Simulation summary

crystal & symmetry & theory & energy of formation [eV/atom] \\
\hline
MoAl$_{5}$ intermetallic & P6$_{3}$22 & MACE-MPA-0 (machine-learned potential) & -0.25 \\
NiCu2Al3 & P-3m1 & GGA-PBEsol & -0.37 \\